Formula & Space group & Case & Theory & Remark & Result \\
\hline
gas-phase dissociation SnCl3(SMe) → SnCl2(SMe) + Cl & - & - & B2GP-PLYP-D3(BJ)//ωB97X-D3(BJ) & not checked against measurements & dissociation energy at 0 K 3.51 eV \\
Rh(CH$_2$CHCH$_2$)$_3$ on Rh(111) & - & - & rev-vdW-DF2 & - & vibrational zero-point energy change accompanying adsorption -0.03 eV; q$_{Bader}$(ads) 0.27 e; adsorption-induced work function shift Δφ for a surface area of 1.57 nm² per adsorbate -1.58 eV; harmonic ν$_{max}$ of the adsorbate 3129 1/cm \\
hafnon (hafnium silicate) & - & $\mathrm{N_{O}}$-$\mathrm{H_{i}}$, charge 0, C1 symmetry, local vibrational mode: the 3rd highest of 3, a bend or wag of H across its bond to N, in a phonon gap & RPBE at r2SCAN's lattice & its lab check passed, but had no case like this & wave number within the harmonic approximation 776 1/cm \\
the reaction Zr(cyclo[CCHCHCHCH])(N(CH3)2)3* → Zr(N(CH3)2)3* + cyclo[CCHCHCHCH]* on Si-terminated ZrSi2(021) (axes c < a < b) & - & - & r2SCAN+rVV10//rev-vdW-DF2 & this method puts whole depositions too far uphill & surface reaction energy ΔE, each adsorbate in its own cell 0.06 eV \\
the reaction N2H4* → 2 NH2* on Ru(0001) precovered with 1.9 (EtCp) per nm² & - & 1.59 nm² cell & rev-vdW-DF2 & - & stretched N–N distance of the dissociating bond in the transition state 1.81 Å; imaginary frequency of the transition state (magnitude, rigid slab) 455 1/cm; transition-state net Bader charge of the adsorbate -0.10 e; ZPE correction to E$_a$,fwd -0.09 eV \\
the gas-phase dissociative ionization e⁻ + CF3COF → CF2CFO⁺ + F + 2 e⁻ & - & parent molecule: trifluoroacetyl fluoride & CCSD(T)//ωB97X-D3(BJ) & - & 0 K thermochemical threshold energy 14.52 eV \\
GeHF$_2$-SiH$_3$ + H$_2$O$_2$ reaction in water (Ge–Si bond oxidation, cluster model of SiGe) & - & multistep oxidation in 1 M etchant with 3 extra explicit solvent waters & r2SCAN-D4/SMD//B3LYP-D4 & this method missed its lab check; the change with temperature is unreliable; ωB97M-V's barriers for Ge and SiGe are far above those from measured etch rates & base-10 logarithm of the per-bond Eyring rate in s⁻¹ at 80 °C and an etchant concentration of 1 mol L⁻¹ 5.1 \\
FeSi-type cobalt monosilicide & - & $\mathrm{S_{Co}}$ & RPBE & not checked against measurements & relaxation volume 9.8 Å3; lowest (most negative or least positive) strain derivative of the formation energy among defect orientations, (001) biaxial tension -173 meV/%; upper bound over defect orientations of the formation energy change per unit tensile biaxial strain in the (001) plane -140 meV/%; rate of change of the formation energy with uniaxial-stress tensile strain along [100], lowest value over orientations -64 meV/%; dE_f/dε for uniaxial stress ∥ [100] (ε > 0 in tension, max. over orientations) -40 meV/% \\
InGaZnO$_4$ (amorphous, low density, 5.53 g/cm³) & - & O atom (of a hydroxyl; neighbours Ga at 1.89 Å (which has 4 O), In at 2.16 Å (6 O); H at 1.010 Å; 1.01 Å from the defect) at interstitial H (charge -1; as a hydroxyl; nearest metals Ga at 2.3 Å, Zn at 2.6 Å, In at 2.8 Å, In at 2.8 Å and Zn at 2.9 Å) & r2SCAN & not checked against measurements; a learned potential made the glass; it may ionize in a larger cell; metals trap two of the electrons, and in HSE06 such forms are almost never as stable as charge +1; includes a lasting rearrangement of the glass; without the cell's charged background, about 0.2 eV higher per unit of positive charge; with the core hole its sign may differ & initial-state O 1s core-level binding energy shift relative to the O average in the defect-free film 0.80 eV; O 1s binding energy shift in the initial-state approximation, relative to the same atom without the defect 0.98 eV \\
the reaction N2H4* → 2 NH2* on Mo(110) precovered with 7.1 NH per nm² & - & 1.12 nm² cell & harmonic transition-state theory on rev-vdW-DF2 & this method missed its lab check on clean surfaces' barriers; the layer has a lower arrangement that the search missed; the search may have missed a lower arrangement of the layer & log₁₀ of the forward rate constant k$_f$ (s⁻¹) at 200 °C 11.1; log₁₀ of the forward rate constant k$_f$ (s⁻¹) at 300 °C 11.6; log₁₀ of the forward rate constant k$_f$ (s⁻¹) at 400 °C 11.9; log10 of the reverse rate constant in s⁻¹ at 300 °C, per site at unit coverages -14.1 \\
alpha-Al2O3 & R-3c & C on Al's site next to C on Al's site, in its lowest form at each charge & HSE06 & the supercell may bias an open shell's anisotropy; not checked against measurements & E$_f$(strained) − E$_f$(unstrained) for q = +3 at E$_F$ = E$_{VBM}$, hydrostatic ΔV/V$_0$ = -1.5% 123 meV; E$_f$(strained) − E$_f$(unstrained) for q = +3 at E$_F$ = E$_{VBM}$, hydrostatic ΔV/V$_0$ = +1.5% -142 meV; formation enthalpy change of the defect in charge state +3 with -2% equibiaxial strain in the (001) plane, Fermi energy at the valence-band edge -67 meV; formation enthalpy change of the defect in charge state +3 with +2% equibiaxial strain in the (001) plane, Fermi energy at the valence-band edge 525 meV; E$_{form}$(ε = -1%) − E$_{form}$(ε = 0), uniaxial σ ∥ [100], q = +3, E$_F$ = E$_V$, lowest-energy orientation -27 meV; E$_{form}$(ε = +1%) − E$_{form}$(ε = 0), uniaxial σ ∥ [100], q = +3, E$_F$ = E$_V$, lowest-energy orientation 61 meV \\
cyclo[CH(SiI$_2$)CHCHCHCH](ads) → C5H5(ads) + SiI$_2$(ads) over Ni/Si-terminated NiSi (111) & - & - & harmonic transition-state theory on rev-vdW-DF2 & this method missed its lab check on barriers & log₁₀ of the forward rate constant k$_f$ (s⁻¹) at 200 °C 7.6; log₁₀ of the forward rate constant k$_f$ (s⁻¹) at 300 °C 8.7; log₁₀ of the forward rate constant k$_f$ (s⁻¹) at 400 °C 9.5 \\
InMe3 adsorbed on Si0.5Ge0.5(100)-(2×1), with one H on each dimer atom & - & molecularly adsorbed at 0.82 per nm² & r2SCAN+rVV10 & one random arrangement of the alloy; at best metastable, as a reacted form is lower in r2SCAN+rVV10 & d$_{min}$(In_ads-H_surf) 2.22 Å \\
organosilicate glass (SiCOH) with 25% of its bridges as Si-CH$_2$-Si (Si$_{32}$C$_{16}$O$_{48}$H$_{32}$ model) & - & reaction Si-C + H2O → Si-OH + H-C of one molecule with one Si-C bond, at a typical Si–C linkage of 1.86 Å, target Si bonded to 3 O and 1 C, leaving C to 2 H and 2 Si, with Si–C–X angles of 106°, 109° and 117° & rev-vdW-DF2 on r2SCAN+rVV10 geometries & barely checked against measurements; the glass is a bond-switching model; probably about 0.2 eV too low, to judge by coupled cluster on molecules & E(TS) − E(free molecule) − E(empty glass) 1.91 eV; activation barrier ΔE‡ referenced to the molecule's most stable precursor state at the bond 2.28 eV \\
a-HfO$_2$ with an OH site density of 6.7 sites/nm² & - & reaction [C2H5S]* + HfCl4 → Cl* + [C2H5S]HfCl3 at a full inhibitor layer of ethanethiol (bound by EtSH + OH* → C2H5S* + H2O; 3.3 per nm²), cell footprint 1.19 nm² & HSE06-D3(BJ)//r2SCAN+rVV10 & not checked against measurements; one patch of a glass that a learned potential made & ΔE$_r$ for non-interacting reactants going to non-interacting products 0.17 eV \\
LiF surface with (100) orientation & - & reaction Li* + F* + H(Me2amd)(g) → Li(Me2amd)* + HF(g) (Me2amd = N,N'-dimethylacetamidinate) at a top Li atom (originally bonded to 5 F), simulation cell with a 1.18 nm² cross-section parallel to the surface & r2SCAN+rVV10 & not checked against measurements & energy change on ligand uptake 2.19 eV \\
rock-salt magnesium oxide & - & $\mathrm{C_{O}}$, charge +3, spin 1/2, about Cs symmetry, nucleus: Mg with 5 O at 1.96 to 2.15 Å and 1 C at 2.19 Å, 2.19 Å from the atom with the most spin, mean of 2 alike & PBEsol on HSE06 geometries & this charge is never the stable one; the sign means little, as η is near 1 & e²qQ/h for ²⁵Mg 2.18 MHz \\
a regular O atom near the interface of amorphous Al2O3 on amorphous In3GaZn2O8 & - & 3.9 Å into the amorphous In3GaZn2O8 from interface 1, total charge +1, reaction: O-H → H on another O, sought towards the channel's middle & r2SCAN & one path at one site in one model; may include a change elsewhere in the stack; not checked against measurements & energy barrier from the initial state to the transition state 0.92 eV \\
amorphous 2:1:1 indium-gallium-zinc oxide & - & In atom (bonded to 6 O; to 5 O without the defect; 3.16 Å from the defect) at interstitial H (charge -1; as H on metal; nearest metals In at 1.8 Å, Ga at 2.4 Å, In at 2.6 Å, In at 3.2 Å and Zn at 3.4 Å) & r2SCAN & such values missed their lab check, which had only other elements; a learned potential made the glass; usually not the lowest form at this charge; includes a lasting rearrangement of the glass & ¹¹⁵In quadrupolar coupling constant C_Q -144 MHz; quadrupolar asymmetry parameter η$_Q$ 0.62 \\
cubic gallium antimonide & - & $\mathrm{Mg_{Ga}}$, q = -1, defect density 1×10²⁰ cm⁻³, without phonon-carrier scattering & PBEsol (partly with r2SCAN force constants) + T-matrix and Boltzmann transport & the same calculation in r2SCAN missed its lab check on dopants that give free carriers; the defect's scattering is probably a little low; the host's gap nearly or wholly closes in this functional & 200 K lattice thermal conductivity 24.2 W/m·K; 400 K lattice thermal conductivity 13.2 W/m·K; 600 K lattice thermal conductivity 8.88 W/m·K \\
gaseous Ni(NH3)⁺ & - & cation of: amminenickel & ωB97M-V//ωB97X-D3(BJ) & - & spin multiplicity of the lowest electronic state 2 \\
a free-standing (001) film of 7 cation layers cut from rutile (P42/mnm) TiO2 & - & bare & one-shot HSE06 on r2SCAN+rVV10 orbitals and geometries & not checked against measurements; one-shot gaps come out too wide in this compound; the k-mesh can miss a band edge & average electron affinity (EA) of the top and bottom surfaces 3.05 eV; calculated band-gap energy (counting any surface states) 3.8 eV \\
elementary step PFO* + * → PF* + O* on Ir(111) & - & - & harmonic transition-state theory on RPBE//rev-vdW-DF2 & - & log₁₀ of the forward rate constant k$_f$ (s⁻¹) at 200 °C -4.7; log₁₀ of the forward rate constant k$_f$ (s⁻¹) at 300 °C -1.6; log₁₀ of the forward rate constant k$_f$ (s⁻¹) at 400 °C 0.6; log10 of the reverse rate constant in s⁻¹ at 300 °C, per site at unit coverages 2.1 \\
a-Si:H with C_H = 10 at.% (simulation cell: H$_{12}$Si$_{108}$) & - & reaction Si-Si + HF → Si-F + H-Si of one molecule with one Si-Si bond, reaction at one typical bond 2.37 Å long, with 4 Si around the attacked silicon and 4 Si around the outgoing one, whose remaining bonds lie 90°, 96° and 116° from the reacting bond & r2SCAN on r2SCAN+rVV10 geometries & the same calculation in r2SCAN+rVV10 missed its lab check on reaction energies; a learned potential made the glass; some cells of the glass have a lower form & E(product) − E(empty glass) − E(free molecule) -0.33 eV \\